With r2SCAN, we obtain for a free-standing (110) nanofilm (thickness 2.97 nm) of AlOs [#221] (14-layer slab) a relaxed interlayer spacing (layers 1 and 2 from the top) of 2.118 Å, a relaxed interlayer spacing (layers 2 and 3 from the top) of 2.106 Å and a relaxed interlayer spacing (layers 3 and 4 from the top) of 2.120 Å.
With PBEsol, we obtain for a free-standing (110) nanofilm (thickness 1.1 nm) of Co [#225] (9-layer slab) a relaxed interlayer spacing (layers 1 and 2 from the top) of 1.063 Å, a relaxed interlayer spacing (layers 2 and 3 from the top) of 1.270 Å and a relaxed interlayer spacing (layers 3 and 4 from the top) of 1.219 Å.
Calculations on a free-standing 0.39 nm thick (101) film of Ta2Si [I4/mcm] (6 atomic layers, both faces Ta-terminated and cut 0.34 Å above the next Si layer) with r2SCAN yield a relaxed interlayer spacing (layers 1 and 2 from the top, negative as they have swapped) of -0.092 Å, a relaxed interlayer spacing (layers 2 and 3 from the top) of 0.766 Å and a relaxed interlayer spacing (layers 3 and 4 from the top) of 0.865 Å.